Compound & Case & Functional & Remark & lg(r_net / s⁻¹) per site, competing pathways excluded, T = 150 °C & lg(r_net / s⁻¹) per site, competing pathways excluded, T = 250 °C & lg(r_net / s⁻¹) per site, competing pathways excluded, T = 350 °C \\
\hline
amorphous SiO2 with 4.1×10¹⁴ OH/cm² & reaction [C2H3O2]* + Zr(NMe2)4 → NMe2* + [C2H3O2]Zr(NMe2)3 (Zr(NMe2)4 = tetrakis(dimethylamido)zirconium) at a full inhibitor layer of acetic acid (bound by AcOH + OH* → C2H3O2* + H2O; 3.4 per nm²), 1.45 nm² slab cell, gas phase at 10 Pa & transition-state theory on optB88-vdW//r2SCAN+rVV10 & not checked against measurements; from a constrained structure, not a true saddle; one patch of a glass that a learned potential made; the slab has a lower form; with estimated vibrations & 4.2 & 3.3 & 2.0 \\